Simulation summary

## PtCoO₂ (#166), -1.5% uniaxial strain parallel to [0001]
PET-OMAD-S (machine-learned potential) results
strain energy: 3.994 meV per atom
applied uniaxial stress (σ > 0 for tension): -8.419 GPa

## Mn2Al3Ga3 (C222), +2.4% biaxial strain in the (001) plane, other dimensions held
PBEsol results
remark: doubtful
strain energy: 12.62 meV per atom

## Li₇TaO₆ (#146), shear strain of +2.25% between the [0001] and [112̄0] directions
LDA results
strain energy: 1.174 meV per atom
shearing stress: 1.914 GPa

## Zr3W3C5 (Cm), +1% biaxial strain in the (001) plane
PET-MAD-S 1.6 (machine-learned potential) results
strain energy: 2.851 meV per atom
mean in-plane normal stress in the tension-positive convention: 3.604 GPa